First-principles data

Formula & Theory & Interface energy [J/m²] \\
\hline
Mg/Si(111) & r²SCAN & 0.419 \\
K/Ge(110) & r²SCAN & 0.168 \\
Al/BP(110) & r²SCAN & 1.44 \\
TiGe2 on SiGe(001) & r²SCAN & 1.26 \\
IrO2/Si(001) & r²SCAN & -4.37 \\
Ti3SiC2/In2AsP(001) & r²SCAN & -0.786 \\
NiSi2/BeTe(110) & r²SCAN & 1.07 \\
YSi/Si(110) & r²SCAN & 0.908 \\
WSi2 on Si(110) & r²SCAN & 1.68 \\
C49-TiSi2 on ZnS(110) & r²SCAN & 0.738 \\
Zr on InAs(001) & r²SCAN & -1.51 \\
GdSi/InAlAs2(001) & r²SCAN & 0.0358 \\